{"formula": "Ge knocked out of SiC", "xc": "PBEsol Born-Oppenheimer dynamics with relativistic knock-on kinematics", "threshold electron beam energy for displacement damage [keV]": 491}
{"formula": "WS2, doped with 10^20.6 cm⁻³ Ta, grown at 950 °C with anion share 0.8", "xc": "Our DFT code (r2SCAN)", "log₁₀ of the hole density in cm⁻³": 20.60, "μ − μ_sat [eV]": -0.0864}
{"formula": "Ruddlesden-Popper Ba2PbO4", "sg": "I4/mmm", "xc": "r2SCAN+rVV10", "theoretical density [g cm⁻³]": 7.39, "energy above the lowest-energy combination of other phases [meV per atom]": -27, "cohesive energy E_c [eV atom⁻¹]": 5.00, "experiment": "density = 7.34 g/cm³ (tetragonal)"}
{"formula": "Ti2AlC MAX phase", "sg": "P63/mmc", "xc": "r2SCAN", "net magnetization [Bohr magnetons per atom]": 0.00}
{"formula": "AlRu2Ca2", "sg": "Immm, no. 71", "case": "(001) surface", "xc": "r2SCAN", "surface energy per unit area [J m⁻²]": 0.84}
{"formula": "Ga3IrTh", "sg": "I4mm, no. 107", "xc": "r2SCAN", "E_form [eV atom⁻¹]": -0.73}
{"formula": "thorium diboride", "sg": "P6/mmm, no. 191", "xc": "PBE", "net magnetization [Bohr magnetons per atom]": 0.00}
{"formula": "BiScGeTe4", "sg": "P21/m", "xc": "r2SCAN", "E_form [eV atom⁻¹]": -0.59}
{"formula": "Al5CuNd3", "sg": "P-3m1, no. 164", "xc": "r2SCAN", "theoretical density [g cm⁻³]": 5.60, "energy above the lowest-energy combination of other phases [meV per atom]": 12, "Fermi-level density of states [per eV per atom]": 0.49}
{"formula": "Au deposited on strained Pd(100) (ε = −2%) at 320 K with a flux of 0.15 ML/s", "xc": "VASP (PBE)", "activation energy for step descent [eV]": 0.488, "common logarithm of the number of islands per square centimeter": 12.67, "bare seed fraction at 1 ML [%]": 5.21, "proportion of atoms entering the seed by place exchange [%]": 0.0}
{"formula": "rock-salt ThN", "sg": "Fm-3m", "xc": "PBE", "theoretical density [g cm⁻³]": 11.80, "cohesive energy E_c [eV atom⁻¹]": 7.33, "Fermi-level density of states [per eV per atom]": 0.54, "experiment": "density = 11.9 g/cm³, cohesive energy = 1426 kJ/mol (heats of formation)"}
{"formula": "Nb4Ni3Si4", "sg": "Pm", "xc": "r2SCAN", "theoretical density [g cm⁻³]": 6.98, "energy above the lowest-energy combination of other phases [meV per atom]": 113, "cohesive energy E_c [eV atom⁻¹]": 5.95, "Fermi-level density of states [per eV per atom]": 0.41}
{"formula": "LuCuGa3", "sg": "Cccm", "xc": "r2SCAN", "net magnetization [Bohr magnetons per atom]": 0.00}
{"formula": "TcTiGe", "sg": "P-62m, no. 189", "xc": "BEEF-vdW", "net magnetization [Bohr magnetons per atom]": 0.00}
{"formula": "PtIrNb", "sg": "Imm2, no. 44", "xc": "r2SCAN", "net magnetization [Bohr magnetons per atom]": 0.00}
{"formula": "antiperovskite SnFe3C", "sg": "Pm-3m, no. 221", "case": "(100) surface", "xc": "r2SCAN", "remark": "on the Fe2C side of (100), nearest to Fe", "r2SCAN E_act for surface dissociation of H2 (gas-phase initial state) [eV]": 0.37, "TS energy for H2 bond scission calculated with the r2SCAN meta-GGA [eV]": 0.37, "dissociative chemisorption energy of H2 with fragments on neighbouring sites at the r²SCAN level [eV]": -0.16}
{"formula": "homoepitaxial Rh(100) film grown at 520 K and 0.05 ML/s", "xc": "VASP (PBE)", "terrace migration barrier [eV]": 0.800, "activation energy for step descent [eV]": 1.03, "common logarithm of the number of islands per square centimeter": 12.43, "bare seed fraction at 1 ML [%]": 31.3, "proportion of atoms entering the seed by place exchange [%]": 0.0}
{"formula": "B2 BeCo", "case": "(210) surface", "xc": "PBE", "surface energy per unit area [J m⁻²]": 2.81}
{"formula": "AlIrCa", "sg": "Pnma, no. 62", "xc": "PBE", "net magnetization [Bohr magnetons per atom]": 0.00}
{"formula": "Mo2SrN3", "sg": "P-6m2, no. 187", "xc": "r2SCAN", "theoretical density [g cm⁻³]": 7.78, "cohesive energy E_c [eV atom⁻¹]": 5.22, "Fermi-level density of states [per eV per atom]": 0.17}
{"formula": "TiC gate on 2.5 nm HfO2 with a 0.7 nm SiO2 interfacial layer, 3 N in the oxygen plane and 4 Al in the plane of contact", "xc": "Tsu-Esaki tunnelling with the PBEsol/HSE06 barrier and PBEsol band mass", "log10 of the gate leakage current density [A/cm²]": -5.66}
{"formula": "Y3SbO7", "sg": "Cmcm, no. 63", "xc": "r2SCAN (on a learned potential's structures, which DFT didn't relax again where its forces were small, with any size correction from that potential's own relaxations)", "diffusion barrier for interstitial Cu [eV]": 1.24}
{"formula": "PdLuAs", "sg": "P-62m, no. 189", "xc": "r2SCAN", "net magnetization [Bohr magnetons per atom]": 0.00}
{"formula": "SnPbRbTe2Cl", "sg": "Pmn21, no. 31", "xc": "HSE06", "E_form [eV atom⁻¹]": -0.91}